formula & method & most stable charge with Fermi level in mid gap [e] & highest stable charge [e] & lowest stable charge [e] \\
\hline
Mo-site Hf next to a S-site O in an unsupported 2H-MoS2 monolayer & HSE06 & -1 & 0.00 & -2 \\